Simulation summary

Ti2InAl (P4/mmm) by PET-OMat-S (machine-learned potential) -> elastic modulus C44 82.17 GPa, Voigt-Reuss-Hill Poisson ratio ν_VRH 0.261, polycrystalline P-wave velocity 5.636 km s⁻¹, transverse elastic wave velocity in the polycrystal 3.205 km s⁻¹, Debye characteristic temperature from elastic data 406.7 K
Ruddlesden–Popper Cd2Cs3Cl7 by SevenNet-0 (machine-learned potential) -> elastic modulus C44 6.69 GPa, Voigt-Reuss-Hill Poisson ratio ν_VRH 0.329, polycrystalline P-wave velocity 3.075 km s⁻¹, transverse elastic wave velocity in the polycrystal 1.553 km s⁻¹, Debye characteristic temperature from elastic data 161.3 K
BaIn2Sb (P4mm) by PET-OMat-S (machine-learned potential) -> elastic modulus C44 16.81 GPa, Voigt-Reuss-Hill Poisson ratio ν_VRH 0.245, polycrystalline P-wave velocity 2.642 km s⁻¹, transverse elastic wave velocity in the polycrystal 1.534 km s⁻¹, Debye characteristic temperature from elastic data 155.4 K
TeAsF (P3m1) by PET-MAD-S 1.6+D3(BJ) (machine-learned potential) (remark: doubtful: it relaxed to a cell whose proportions differ from the given one's by over 8%) -> elastic modulus C44 23.03 GPa, Voigt-Reuss-Hill Poisson ratio ν_VRH 0.301
potassium metagallate (P63/mmc) by SevenNet-l3i5 (machine-learned potential) -> elastic modulus C44 40.05 GPa, Voigt-Reuss-Hill Poisson ratio ν_VRH 0.303, polycrystalline P-wave velocity 5.983 km s⁻¹, transverse elastic wave velocity in the polycrystal 3.179 km s⁻¹, Debye characteristic temperature from elastic data 453.8 K
NaAlTe2 (sodium aluminum telluride) (P-4m2) by PET-MAD-S 1.6 (machine-learned potential) -> elastic modulus C44 3.85 GPa, Voigt-Reuss-Hill Poisson ratio ν_VRH 0.373, polycrystalline P-wave velocity 3.281 km s⁻¹, transverse elastic wave velocity in the polycrystal 1.476 km s⁻¹, Debye characteristic temperature from elastic data 152.8 K
BaTeF6 (Fm-3m) by GGA-PBEsol -> elastic modulus C44 3.44 GPa, Voigt-Reuss-Hill Poisson ratio ν_VRH 0.353
CaMgGe (calcium magnesium germanide) (P63mc) by GGA-PBEsol -> elastic modulus C44 44.81 GPa, Voigt-Reuss-Hill Poisson ratio ν_VRH 0.180, polycrystalline P-wave velocity 5.317 km s⁻¹, transverse elastic wave velocity in the polycrystal 3.322 km s⁻¹, Debye characteristic temperature from elastic data 384.9 K